r2SCAN run on NbOsSb [Pnma] finished: shear modulus = 59 GPa, Young's modulus = 159 GPa